[CHGNet 0.3.0 (machine-learned potential)] triclinic CoRh3Bi4P4 (cobalt rhodium bismuth phosphide) (P1, No. 1), (100)-plane biaxial strain: -3%, cell clamped out of plane: energy difference ΔE with respect to the unstrained lattice = 22.87 meV per atom, average of the two in-plane principal stresses (tension taken as positive) = -6.458 GPa
[HSE] trigonal TiSn2Se3Te3 (P3m1, No. 156) (remark: doubtful: it includes the strain energy of another functional's geometry): ΔE_f = -0.47 eV/atom